* MnPd₂As (Fm3̄m, cubic): r2SCAN meta-GGA magnetic moment per atom 1.1 μB per atom